First-principles data

Crystal, Symmetry, Functional, Strain at the best match to ZnO(0001) that keeps its symmetry [%], Smallest cell that fits ZnO(0001) within 2% [Å²], Strain at the best simple match to ZnO(0001) that keeps its symmetry [%], Strain at the best simple match to ZnO(0001) [%]
tantalum cobalt boride (Ta3CoB5), P-62m, r2SCAN meta-GGA, 0.60, 18, 0.60, 0.60
hafnium silicide (Hf2Si), P6222, r2SCAN meta-GGA, 6.5, 172, 6.5, 6.5